We ran r2SCAN+D4 on ZrI3 [C2/c] and found that its magnetic moment is 0.00 Bohr magnetons per atom. When Fe2RuCl6 [C2/m] is calculated with r2SCAN+rVV10, the magnetic moment is 0.00 Bohr magnetons per atom. When CePt5P [P4/mmm] is calculated with r2SCAN, the magnetic moment is 0.04 Bohr magnetons per atom. We ran r2SCAN on AgScS2 [P3m1] and found that its magnetic moment is 0.00 Bohr magnetons per atom. When KLuAgTe4 [P4/nmm] is calculated with r2SCAN+rVV10, the magnetic moment is 0.00 Bohr magnetons per atom. When Rb2Zn3Ga3As6 [R32] is calculated with r2SCAN+rVV10, the magnetic moment is 0.00 Bohr magnetons per atom. We ran r2SCAN+rVV10 on NbS2Br2 [P-1] and found that its magnetic moment is 0.00 Bohr magnetons per atom. When Ag2BaSe2 [P-3m1] is calculated with PBE, the magnetic moment is 0.00 Bohr magnetons per atom. When Eu(OH)Cl [P6_3mc] is calculated with r2SCAN+rVV10, the magnetic moment is 1.75 Bohr magnetons per atom. We ran r2SCAN0 on K3AlF6 [Fm-3m] and found that its magnetic moment is 0.00 Bohr magnetons per atom. We ran r2SCAN on Ba2IrH5 [P4/nmm] and found that its magnetic moment is 0.00 Bohr magnetons per atom. We ran r2SCAN+U on RuV(BO3)2 [R-3] and found that its magnetic moment is 0.10 Bohr magnetons per atom.